DFT results

With r2SCAN meta-GGA, we obtain for In2K4O21Si8 (P2_1/c) a mean electron effective mass of 0.54 m_e.